First-principles data

When Ti2VCu [P42/mmc] (on the lattice of Ti2VAu) is calculated with WC, the near-Fermi-level density of states (DOS, window half-width ≈ 0.2 eV) is 1.024 states/eV per atom.

When Pt2CuZn [Pmmm] is calculated with MACE-MPA-0 (machine-learned potential), the compression modulus is 173 GPa.

We ran DFT (PBEsol) on Na2MoO2Te2 [C2/c] and found that its formation energy is -1.14 eV atom⁻¹.

When Bi3O4Cl [P4/mmm, no. 123] is calculated with r2SCAN meta-GGA, the lowest ω_opt(Γ) (< 0 if imaginary) is 53.99 1/cm, the average high-frequency dielectric constant is 5.675 and the long-wavelength index of refraction (isotropic average) is 2.382.